Task: estimate the EAM (force field) result for Al5TaTi2 (space group No. 139) (remark: without LO-TO splitting).
Answer: top zone-centre optical mode 285 cm-1

Task: estimate the r²SCAN result for Ag3HfKSe4 (space group No. 215) (remark: without LO-TO splitting).
Answer: top zone-centre optical mode 251 cm-1

Task: estimate the PBEsol result for RbMgRhCl6 (space group P312) (remark: without LO-TO splitting).
Answer: top zone-centre optical mode 340 cm-1

Q: What does r²SCAN give for Sc2Co3Ga (space group R-3m) (at 10 GPa) (remark: without LO-TO splitting)?
A: The top zone-centre optical mode is 383 cm-1.

Q: What does CAM-B3LYP give for LuScB2O6 (space group R-3) (remark: without LO-TO splitting)?
A: The top zone-centre optical mode is 1267 cm-1.

Task: estimate the r²SCAN result for Al4Ge (space group No. 87) (remark: without LO-TO splitting).
Answer: top zone-centre optical mode 303 cm-1

Q: What does PBEsol give for BeCd4Se2Te3 (space group No. 8) (remark: without LO-TO splitting)?
A: The top zone-centre optical mode is 476 cm-1.

Task: estimate the HSE06+D3(BJ) result for TiF (space group R-3m) (remark: without LO-TO splitting).
Answer: top zone-centre optical mode 570 cm-1

Task: estimate the HSE06 result for CuSb2Sn (space group No. 65) (remark: without LO-TO splitting).
Answer: top zone-centre optical mode 193 cm-1

Task: estimate the SevenNet-l3i5 (machine-learned potential) result for Sr2CuS3 (space group Immm) (on the lattice of Ba2CuS3) (remark: without LO-TO splitting).
Answer: top zone-centre optical mode 222 cm-1

Task: estimate the LDA result for Al2CuLiS4 (space group No. 82) (at the lattice parameters of LiCuAl2Se4) (remark: without LO-TO splitting).
Answer: top zone-centre optical mode 376 cm-1

Task: estimate the HSE06 result for NiPdV4 (space group No. 65) (-3% (001) biaxial strain) (remark: without LO-TO splitting).
Answer: top zone-centre optical mode 340 cm-1

Task: estimate the PBEsol result for GeSb2Se2Te2 (space group No. 166) (+2% (10-10) biaxial strain) (remark: without LO-TO splitting).
Answer: top zone-centre optical mode 173 cm-1

Task: estimate the AM05 result for ordered In0.75Ga0.25As (space group No. 115) (+1.5% (110) biaxial strain) (remark: without LO-TO splitting).
Answer: top zone-centre optical mode 236 cm-1

Q: What does PBEsol give for Ra2YPO6 (space group Fm-3m) (remark: without LO-TO splitting)?
A: The top zone-centre optical mode is 710 cm-1.

Task: estimate the r²SCAN result for CoMo4Nb (space group No. 35) (+2.4% equibiaxial strain in (001), other strain components zero) (remark: without LO-TO splitting).
Answer: top zone-centre optical mode 249 cm-1